AlAs2Hf6 [P-62m] by DFT (PBEsol) -> lowest optical phonon at the zone centre (negative if imaginary) 88.83 cm⁻¹
F6K2Zr [C2/c], substitutional Cl impurity at the F site (5-fold site), 1 out of 24 by DFT (PBEsol) -> calculated widest gap near the Fermi level 4.869 eV, calculated gap between filled and empty levels 4.869 eV
Gd3FeAlS7 [P63], neutral Fe interstitial, 24-atom cell by DFT (PBEsol) -> largest shift of a host atom 0.324 Å
Ba2N3Ta [C2/c], substitutional C impurity at the N site (site 1 of 4), 1 out of 12 by DD-r2SCANH -> calculated gap between filled and empty levels 1.339 eV, net spin moment of the cell 1 μB, largest spin moment on one atom 0.291 μB
Au5Pt4 [I4/mmm] by r2SCAN meta-GGA -> density of states within about 0.2 eV of the Fermi level 0.691 states/eV per atom
Co2HfP2 [P-3m1], neutral Co vacancy, pure-element reservoirs, 30-atom supercell by HSE06 hybrid DFT (remark: doubtful: it includes the strain energy of another functional's geometry) -> formation energy 0.81 eV
F6IrK2 [P-3m1], neutral F self-interstitial, calculated in a cell of 27 atoms by r2SCAN+D3(BJ)-ATM -> net spin moment of the cell 2 μB, largest spin moment on one atom 0.592 μB
Cu2GeO3 [Cc], (010) surface, 5.3-Å-thick slab by HISS -> calculated smallest direct gap 3.065 eV
C2MoTa [P3], substitutional Nb impurity at the Ta site (site 1 of 3), 1 out of 9 by SCAN -> density of states within about 0.4 eV of the Fermi level 0.297 states/eV per atom
CdPbS3Sn [P3m1], (11-20) surface, 8.1-Å-thick slab by DFT (PBEsol) -> ionization potential 4.69 eV
Mg5Zn [Pmmm], substitutional Cd impurity at the Zn site, 1 out of 12 by OFR2 -> density of states within about 0.4 eV of the Fermi level 0.389 states/eV per atom
Cl6ReTl2 [Fm-3m] by PBEsol+SOC (remark: not the ground state) -> magnetic moment 0.32 μB/atom
Ag5HfMg4 [P4/mmm] by DFT (PBEsol) -> lowest optical phonon at the zone centre (negative if imaginary) 46.37 cm⁻¹
MoRhRuW [Pmmm] by r2SCAN meta-GGA -> lattice constant a 3.832 Å, lattice constant b 3.908 Å, lattice constant c 3.915 Å
Ag2S3Si [Cmc21], substitutional Fe impurity at the Si site, 1 out of 6 by DFT (PBEsol) -> calculated gap between filled and empty levels 0.000 eV
AlAsIn5N5 [P1] by SG4 -> density of states within about 0.4 eV of the Fermi level 0.071 states/eV per atom
Bi3Ca2In2 [C2/m], (100) surface, 8.1-Å-thick slab by r2SCAN meta-GGA -> work function 3.85 eV
Ti2RuCoSi2 [Pmn21], (010) surface, 12.2 Å film by r2SCAN meta-GGA -> density of states within about 0.2 eV of the Fermi level 0.752 states/eV per atom
AgCuP2Se2 [Pmc21] by HSE06 hybrid DFT -> calculated band gap 0.00 eV
BaZrO3 [I4/mcm], Te substituting for Zr, 1 in 8 by DFT-LDA (remark: doubtful: it includes the strain energy of another functional's geometry) -> substitution energy 8.05 eV
LiNaS4SbSc [P2/m] by r2SCAN meta-GGA -> bulk modulus 53 GPa
rutile (O2Ti), substitutional Ca impurity at the Ti site, 1 out of 16 by r2SCAN+D3(BJ) (remark: doubtful: the moment doesn't fit the electron count, so bands are partly filled on this k-mesh) -> net spin moment of the cell 0.893 μB, largest spin moment on one atom 0.091 μB
CoMnRuSn [F-43m], (110) surface, 4.3-Å-thick slab by DFT (PBEsol) -> surface energy 1.85 J/m2
Mg2CoWO6 [R3] by PBEsol+DMFT -> largest lasting moment of a d shell in the paramagnet 2.856 μB, largest instantaneous moment of a d shell 2.884 μB